Computed values

[r²SCAN] a-In–Ga–Zn–O with cation ratio In:Ga:Zn = 3:1:2, In atom (bonded to 5 O; 3.26 Å from the defect) at an O vacancy holding one H (charge -1; as H on metal; the missing O was bonded to 1 In and 2 Zn; nearest metals Zn at 1.8 Å, Zn at 2.0 Å, In at 2.1 Å, In at 3.3 Å and Ga at 3.4 Å) (remark: not checked against measurements; a learned potential made the glass; it may ionize in a larger cell; metals trap two of the electrons, and in HSE06 such forms are almost never as stable as charge +1; without the cell's charged background, about 0.2 eV higher per unit of positive charge; with the core hole its sign may differ): initial-state In 1s binding-energy shift (relative to its element's mean in the defect-free film) = 0.38 eV, initial-state In 1s binding-energy shift (relative to the same atom without the defect) = -0.03 eV